- Cu₄PtTi (F-43m), Sc at the Ti position, site fraction 1/4: r2SCAN-L N(E) within ~0.4 eV of E_F 0.505 states/eV per atom